Simulation summary

r2SCAN meta-GGA gives PtNi14Co (Amm2) a volume of 10.9 A^3/atom.